Relaxed structures from a DFT study of EtOH adsorbed on GaN(10-10), with one F on each top Ga and one H on each top N

They can include metastable forms and reference structures, such as a clean host or a free molecule. Learned potentials proposed many of the starting structures, and made any amorphous part.

A slab (C2F12Ga48H18N48O), relaxed in r2SCAN+rVV10 with the first 60 atoms held:
129
Lattice="10.8451 0 0 -4.9375 9.0948 0 0 0 33" pbc="T T F"
F 1.775 0.061 5
F 4.566 1.577 5.001
F 7.358 3.093 5.001
F -0.695 4.609 5
F 2.098 6.124 5
F 4.889 7.641 5
H 8.356 1.256 5.646
H 0.303 2.772 5.646
H 3.095 4.287 5.646
H 5.887 5.803 5.646
H -2.166 7.319 5.646
H 0.626 8.835 5.646
Ga 1.409 0.735 6.594
N 8.537 0.923 6.599
Ga 4.201 2.25 6.594
N 0.484 2.439 6.599
Ga 6.993 3.766 6.594
N 3.276 3.954 6.599
Ga -1.06 5.282 6.594
N 6.068 5.47 6.599
Ga 1.732 6.798 6.594
N -1.985 6.986 6.599
Ga 4.524 8.314 6.594
N 0.807 8.502 6.599
Ga 6.811 0.772 7.478
N 3.098 0.953 7.52
Ga -1.242 2.288 7.478
N 5.89 2.469 7.52
Ga 1.55 3.803 7.478
N -2.163 3.984 7.52
Ga 4.343 5.319 7.478
N 0.629 5.5 7.52
Ga -3.711 6.835 7.478
N 3.421 7.016 7.52
Ga -0.918 8.351 7.478
N -4.632 8.532 7.52
Ga 0 0 9.345
N 7.122 0.199 9.311
Ga 2.792 1.516 9.345
N -0.931 1.714 9.311
Ga 5.585 3.031 9.345
N 1.862 3.23 9.311
Ga -2.469 4.547 9.345
N 4.654 4.746 9.312
Ga 0.324 6.063 9.345
N -3.399 6.262 9.311
Ga 3.116 7.579 9.345
N -0.607 7.777 9.311
Ga 5.423 0 10.237
Ga 8.214 1.516 10.238
Ga 0.162 3.032 10.237
Ga 2.954 4.548 10.237
Ga 5.746 6.063 10.238
Ga -2.307 7.579 10.237
N 1.7 0.198 10.264
N 4.492 1.714 10.264
N 7.284 3.23 10.265
N -0.769 4.745 10.264
N 2.023 6.261 10.264
N 4.816 7.777 10.264
Ga 1.395 0.758 12.096
N 8.518 0.955 12.07
Ga 4.19 2.275 12.096
N 0.465 2.471 12.069
Ga 6.979 3.791 12.097
N 3.26 3.988 12.07
Ga -1.073 5.305 12.095
N 6.05 5.504 12.071
Ga 1.72 6.822 12.095
N -2.004 7.017 12.068
Ga 4.511 8.338 12.095
N 0.791 8.535 12.069
Ga 6.817 0.761 12.989
N 3.096 0.956 13.013
Ga -1.235 2.274 12.987
N 5.889 2.475 13.025
Ga 1.56 3.788 12.988
N -2.165 3.988 13.021
Ga 4.35 5.306 12.99
N 0.629 5.501 13.017
Ga -3.704 6.824 12.989
N 3.42 7.019 13.021
Ga -0.913 8.339 12.981
N 6.209 8.535 13.022
N 7.126 0.194 14.815
N 9.913 1.713 14.813
N 1.866 3.222 14.814
N 4.656 4.746 14.818
Ga 0.316 6.079 14.845
N -3.396 6.259 14.814
N -0.605 7.771 14.802
Ga -0.01 0.017 14.855
Ga 2.791 1.523 14.85
Ga 5.576 3.05 14.861
Ga -2.477 4.564 14.851
Ga 3.108 7.593 14.851
N 1.713 0.161 15.706
Ga 8.226 1.497 15.738
N 4.517 1.685 15.711
Ga 0.174 3.013 15.729
N 7.305 3.201 15.735
Ga 2.964 4.524 15.738
N -0.75 4.717 15.722
Ga 5.759 6.046 15.738
N 2.038 6.231 15.723
Ga -2.292 7.564 15.729
N 4.83 7.746 15.732
Ga 0.49 9.077 15.719
H 1.63 0.47 16.681
H 4.302 1.907 16.692
H 7.125 3.533 16.689
H -0.926 5.044 16.677
H 1.859 6.555 16.678
H 4.649 8.079 16.685
F 8.578 0.823 17.338
F 6.134 5.398 17.343
F -1.9 6.898 17.331
F 0.803 8.384 17.33
F 0.486 2.401 17.359
F 3.282 3.919 17.367
O 3.354 0.697 18.125
H -1.115 8.967 18.313
H 0.709 0.24 18.739
H 2.287 2.102 19.107
C 2.615 1.082 19.302
C 1.438 0.165 19.551
H -3.179 8.22 19.645
H 3.294 1.093 20.16
H 0.924 0.45 20.471

A slab (C2F12Ga48H18N48O), relaxed in r2SCAN+rVV10 with the first 60 atoms held:
129
Lattice="10.8451 0 0 -4.9375 9.0948 0 0 0 33" pbc="T T F"
F 1.775 0.061 5
F 4.566 1.577 5.001
F 7.358 3.093 5.001
F -0.695 4.609 5
F 2.098 6.124 5
F 4.889 7.641 5
H 8.356 1.256 5.646
H 0.303 2.772 5.646
H 3.095 4.287 5.646
H 5.887 5.803 5.646
H -2.166 7.319 5.646
H 0.626 8.835 5.646
Ga 1.409 0.735 6.594
N 8.537 0.923 6.599
Ga 4.201 2.25 6.594
N 0.484 2.439 6.599
Ga 6.993 3.766 6.594
N 3.276 3.954 6.599
Ga -1.06 5.282 6.594
N 6.068 5.47 6.599
Ga 1.732 6.798 6.594
N -1.985 6.986 6.599
Ga 4.524 8.314 6.594
N 0.807 8.502 6.599
Ga 6.811 0.772 7.478
N 3.098 0.953 7.52
Ga -1.242 2.288 7.478
N 5.89 2.469 7.52
Ga 1.55 3.803 7.478
N -2.163 3.984 7.52
Ga 4.343 5.319 7.478
N 0.629 5.5 7.52
Ga -3.711 6.835 7.478
N 3.421 7.016 7.52
Ga -0.918 8.351 7.478
N -4.632 8.532 7.52
Ga 0 0 9.345
N 7.122 0.199 9.311
Ga 2.792 1.516 9.345
N -0.931 1.714 9.311
Ga 5.585 3.031 9.345
N 1.862 3.23 9.311
Ga -2.469 4.547 9.345
N 4.654 4.746 9.312
Ga 0.324 6.063 9.345
N -3.399 6.262 9.311
Ga 3.116 7.579 9.345
N -0.607 7.777 9.311
Ga 5.423 0 10.237
Ga 8.214 1.516 10.238
Ga 0.162 3.032 10.237
Ga 2.954 4.548 10.237
Ga 5.746 6.063 10.238
Ga -2.307 7.579 10.237
N 1.7 0.198 10.264
N 4.492 1.714 10.264
N 7.284 3.23 10.265
N -0.769 4.745 10.264
N 2.023 6.261 10.264
N 4.816 7.777 10.264
Ga 1.398 0.759 12.096
N 8.518 0.955 12.07
Ga 4.187 2.274 12.096
N 0.467 2.472 12.07
Ga 6.98 3.79 12.096
N 3.258 3.988 12.07
Ga -1.072 5.305 12.095
N 6.049 5.502 12.068
Ga 1.719 6.822 12.096
N -2.001 7.019 12.068
Ga 4.51 8.337 12.096
N 0.789 8.534 12.07
Ga 6.817 0.758 12.987
N 3.097 0.959 13.025
Ga -1.232 2.272 12.988
N 5.888 2.472 13.021
Ga 1.558 3.79 12.99
N -2.163 3.985 13.017
Ga 4.348 5.308 12.988
N 0.627 5.503 13.021
Ga -3.704 6.824 12.98
N 3.416 7.02 13.022
Ga -0.912 8.34 12.989
N -4.633 8.536 13.012
N 7.121 0.198 14.814
N -0.926 1.707 14.814
N 1.863 3.23 14.818
Ga -2.476 4.563 14.845
N 4.656 4.742 14.814
N -3.396 6.255 14.8
N -0.604 7.773 14.815
Ga -0.002 0.008 14.85
Ga 2.783 1.533 14.862
Ga 5.576 3.047 14.851
Ga 0.315 6.077 14.851
Ga 3.105 7.597 14.856
N 1.724 0.167 15.712
Ga 8.227 1.497 15.73
N 4.512 1.685 15.736
Ga 0.171 3.009 15.738
N 7.302 3.202 15.723
Ga 2.965 4.53 15.738
N -0.754 4.715 15.724
Ga 5.759 6.05 15.721
N 2.037 6.23 15.732
Ga -2.302 7.56 15.722
N 4.827 7.741 15.704
Ga 0.496 9.075 15.738
H 1.509 0.389 16.694
H 4.332 2.017 16.689
H 7.128 3.527 16.679
H -0.935 5.042 16.678
H 1.856 6.563 16.685
H 4.757 8.045 16.682
F 3.343 3.882 17.342
F 6.153 5.412 17.337
F -1.981 6.866 17.328
F 0.85 8.402 17.339
F 8.539 0.891 17.362
F 0.494 2.404 17.366
O -4.44 8.276 18.121
H 6.805 7.416 18.311
H 3.805 7.926 18.91
H 10.384 0.668 19.098
C 5.756 8.743 19.321
C 4.572 7.874 19.685
H 4.875 6.833 19.819
H -4.354 8.773 20.133
H 4.12 8.22 20.616

A slab (C2F12Ga48H18N48O), relaxed in r2SCAN+rVV10 with the first 60 atoms held:
129
Lattice="10.8451 0 0 -4.9375 9.0948 0 0 0 33" pbc="T T F"
F 1.775 0.061 5
F 4.566 1.577 5.001
F 7.358 3.093 5.001
F -0.695 4.609 5
F 2.098 6.124 5
F 4.889 7.641 5
H 8.356 1.256 5.646
H 0.303 2.772 5.646
H 3.095 4.287 5.646
H 5.887 5.803 5.646
H -2.166 7.319 5.646
H 0.626 8.835 5.646
Ga 1.409 0.735 6.594
N 8.537 0.923 6.599
Ga 4.201 2.25 6.594
N 0.484 2.439 6.599
Ga 6.993 3.766 6.594
N 3.276 3.954 6.599
Ga -1.06 5.282 6.594
N 6.068 5.47 6.599
Ga 1.732 6.798 6.594
N -1.985 6.986 6.599
Ga 4.524 8.314 6.594
N 0.807 8.502 6.599
Ga 6.811 0.772 7.478
N 3.098 0.953 7.52
Ga -1.242 2.288 7.478
N 5.89 2.469 7.52
Ga 1.55 3.803 7.478
N -2.163 3.984 7.52
Ga 4.343 5.319 7.478
N 0.629 5.5 7.52
Ga -3.711 6.835 7.478
N 3.421 7.016 7.52
Ga -0.918 8.351 7.478
N -4.632 8.532 7.52
Ga 0 0 9.345
N 7.122 0.199 9.311
Ga 2.792 1.516 9.345
N -0.931 1.714 9.311
Ga 5.585 3.031 9.345
N 1.862 3.23 9.311
Ga -2.469 4.547 9.345
N 4.654 4.746 9.312
Ga 0.324 6.063 9.345
N -3.399 6.262 9.311
Ga 3.116 7.579 9.345
N -0.607 7.777 9.311
Ga 5.423 0 10.237
Ga 8.214 1.516 10.238
Ga 0.162 3.032 10.237
Ga 2.954 4.548 10.237
Ga 5.746 6.063 10.238
Ga -2.307 7.579 10.237
N 1.7 0.198 10.264
N 4.492 1.714 10.264
N 7.284 3.23 10.265
N -0.769 4.745 10.264
N 2.023 6.261 10.264
N 4.816 7.777 10.264
Ga 1.395 0.757 12.096
N 8.517 0.956 12.069
Ga 4.189 2.274 12.096
N 0.465 2.47 12.069
Ga 6.98 3.791 12.095
N 3.258 3.987 12.069
Ga -1.073 5.306 12.094
N 6.051 5.504 12.069
Ga 1.72 6.821 12.095
N -2.002 7.02 12.072
Ga 4.511 8.339 12.095
N 0.79 8.534 12.069
Ga 6.815 0.759 12.991
N 3.097 0.954 13.015
Ga 9.609 2.274 12.986
N 5.89 2.474 13.017
Ga 1.558 3.787 12.986
N -2.165 3.989 13.021
Ga 4.35 5.307 12.986
N 0.627 5.501 13.017
Ga -3.705 6.824 12.985
N 3.421 7.021 13.018
Ga -0.907 8.339 12.99
N -4.635 8.536 13.025
N 7.115 0.197 14.815
N 9.912 1.713 14.812
Ga 5.581 3.047 14.85
N 1.865 3.217 14.81
N 4.66 4.742 14.81
Ga 0.319 6.078 14.846
N 7.445 6.257 14.814
Ga 3.1 7.599 14.849
N -0.604 7.774 14.821
Ga 10.833 0.019 14.858
Ga 2.792 1.522 14.85
Ga -2.476 4.561 14.851
N 1.712 0.168 15.723
Ga 8.221 1.494 15.732
N 4.522 1.684 15.705
Ga 0.175 3.008 15.734
N 7.304 3.202 15.731
Ga 2.966 4.522 15.722
N -0.75 4.716 15.726
Ga 5.751 6.044 15.736
N 2.046 6.218 15.704
Ga -2.303 7.566 15.71
N 4.827 7.747 15.733
Ga 0.489 9.07 15.775
H 1.596 0.495 16.689
H 4.311 1.948 16.672
H 7.119 3.528 16.685
H -0.919 5.032 16.686
H 1.867 6.559 16.654
H 4.644 8.076 16.687
F 8.564 0.85 17.346
F 0.499 2.373 17.349
F 6.128 5.388 17.339
F 1.022 8.268 17.276
F 3.29 3.932 17.356
F -1.956 6.942 17.354
O 3.581 0.401 18.115
H -1.53 8.544 18.167
H 6.079 1.489 18.384
H 4.808 2.741 18.614
C 5.288 1.857 19.042
C 4.278 0.769 19.324
H -0.157 8.98 19.725
H 5.764 2.167 19.974
H 3.541 1.115 20.055
